LiLa2AuO2Se2 [P-4m2, tetragonal] by MACE-MPA-0+D3(BJ) (machine-learned potential) => elastic stiffness c44 15.45 GPa, polycrystalline Poisson's ratio ν (Hill average) 0.338, v_L (polycrystal) 3.739 km/s, polycrystalline transverse sound velocity 1.852 km/s, Debye temperature (elastic) 233.8 K